Calculated properties

- Pb4S2SeTe (C2/m): HSE06 hybrid DFT calculated smallest direct gap 0.955 eV
- ordered Sn₀.₅Si₀.₅S₂ (I4̄): AM05 calculated smallest direct gap 2.349 eV
- MnFeO₃ (R3): PBEsol+SOC magnetic moment 0.7 μB per atom
- TiNi₂Si₂ (I4/mmm): optB86b-vdW density of states within about 0.2 eV of the Fermi level 0.781 states/eV per atom
- WVPd₄ (P4/mmm): DFT (PBEsol) formation energy -0.2 eV per atom
- NiMn (R3̄m): r²SCAN+rVV10 magnetic moment 2.0 μB per atom
- In3Ga2PAs4 (Imm2): PET-OMat-S (machine-learned potential) volume 27 Å³ per atom
- 1T-tantalum(IV) selenide, +1.6% uniaxial deformation along [112̄0]: r²SCAN+D3(BJ) lattice constant a 3.488 Å, lattice constant c 6.258 Å, density 8.455 g/cm³, mean distance to the nearest neighbour 2.589 Å, shortest distance from Ta to its first shell of neighbours 2.589 Å, longest distance from Ta to its first shell of neighbours 2.597 Å; vs observed: unstrained TaSe2 (1T, P-3m1): a = 3.477, c = 6.272 Å, density 8.569 g/cm³